DFT results

A (11-20)-oriented surface of HfTiAsP [No. 164] (t_film = 9.0 Å) was studied in DFT (r2SCAN), where its surface energy per unit area equals 1.7 J m-2.
The (110) surface of Y4AgIn [P4/mmm] (10.0 Å film) was studied in HISS (remark: doubtful: it includes the strain energy of another functional's geometry), where its surface energy per unit area equals 0.9 J m-2.
A (010)-oriented surface of EuH2 (europium(II) hydride) [No. 62] (t_film = 7.3 Å) was studied in DFT (PBEsol), where its surface energy per unit area equals 0.8 J m-2.
Within DFT (PBEsol), the (010) surface of HfZr2TiN4 [C2/m] (4.7 Å film) is found to have a surface energy per unit area of 3.0 J m-2.
Within r2SCAN+rVV10, a (010)-oriented surface of Sr2ScNbO6 [No. 14] (t_film = 5.7 Å) (remark: doubtful: it includes the strain energy of another functional's geometry) is found to have a surface energy per unit area of 1.4 J m-2.
A (0001)-oriented surface of Ag3Te [No. 194] (t_film = 7.1 Å) was studied in hybrid DFT (HSE06) (remark: doubtful: it includes the strain energy of another functional's geometry), where its surface energy per unit area equals 0.5 J m-2.
Within hybrid DFT (HSE06), a (001)-oriented surface of Ti2TaNbO8 [No. 71] (t_film = 10.1 Å) (remark: doubtful: it includes the strain energy of another functional's geometry) is found to have a surface energy per unit area of 0.6 J m-2.
A (110)-oriented surface of Ir4Zn5 [No. 139] (t_film = 5.6 Å) was studied in DFT (PBEsol), where its surface energy per unit area equals 2.6 J m-2.
A (110)-oriented surface of Sc5ZrAu4 [No. 123] (t_film = 9.4 Å) was studied in hybrid DFT (HSE06) (remark: doubtful: it includes the strain energy of another functional's geometry), where its surface energy per unit area equals 1.2 J m-2.
Within DFT (PBEsol), a (110)-oriented surface of orthorhombic cadmium stannate (t_film = 9.7 Å) is found to have a surface energy per unit area of 1.1 J m-2.
Within hybrid DFT (HSE06), a (101)-oriented surface of TaRu3Ge2 [No. 123] (t_film = 11.4 Å) (remark: doubtful: it includes the strain energy of another functional's geometry) is found to have a surface energy per unit area of 1.9 J m-2.
Within PET-OMAD-S (machine-learned potential), a (100)-oriented surface of Zr4PtZn [No. 12] (t_film = 16.3 Å) is found to have a surface energy per unit area of 2.0 J m-2.
Within r2SCAN+SOC, a (110)-oriented surface of Mg2Rh3In [No. 123] (t_film = 4.4 Å) is found to have a surface energy per unit area of 1.6 J m-2.
The (110) surface of SrAuAg [Pnma] (7.9 Å film) was studied in optB88-vdW (remark: doubtful: it includes the strain energy of another functional's geometry), where its surface energy per unit area equals 1.1 J m-2.
Within r2SCAN+SOC, a (010)-oriented surface of Y6RuRh5 [No. 65] (t_film = 7.2 Å) (remark: doubtful: it includes the strain energy of another functional's geometry) is found to have a surface energy per unit area of 1.5 J m-2.
Within HISS, a (100)-oriented surface of Ti5PtZn2 [No. 139] (t_film = 3.8 Å) (remark: doubtful: it includes the strain energy of another functional's geometry) is found to have a surface energy per unit area of 1.9 J m-2.
A (010)-oriented surface of Sr2GdO4 [No. 55] (t_film = 15.1 Å) was studied in DFT (PBEsol), where its surface energy per unit area equals 1.0 J m-2.
A (010)-oriented surface of Mg2BN2Br [No. 15] (t_film = 9.9 Å) was studied in DFT (PBEsol), where its surface energy per unit area equals 0.8 J m-2.
The (110) surface of LiInF3 [P-1] (8.8 Å film) was studied in hybrid DFT (HSE06) (remark: doubtful: it includes the strain energy of another functional's geometry), where its surface energy per unit area equals 1.0 J m-2.
Within EAM (force field), a (11-20)-oriented surface of Co3NiCu2 [No. 187] (t_film = 7.4 Å) is found to have a surface energy per unit area of 2.0 J m-2.
A (110)-oriented surface of VCo8 [No. 139] (t_film = 15.7 Å) was studied in MACE-MPA-0 (machine-learned potential), where its surface energy per unit area equals 2.7 J m-2.
Within MACE-MPA-0 (machine-learned potential), the (100) surface of Ti2TaW2Mo4 [C2/m] (6.4 Å film) is found to have a surface energy per unit area of 3.0 J m-2.
Within PET-OMAD-S (machine-learned potential), a (11-20)-oriented surface of Al5As2Sb3 [No. 160] (t_film = 8.4 Å) is found to have a surface energy per unit area of 0.6 J m-2.
Within hybrid DFT (HSE06), a (010)-oriented surface of Nb3MoRu2 [No. 65] (t_film = 13.4 Å) (remark: doubtful: it includes the strain energy of another functional's geometry) is found to have a surface energy per unit area of 2.4 J m-2.